Computed values

* VTe3 [Cmcm]: r2SCAN+rVV10 net magnetization 0.00 μB per atom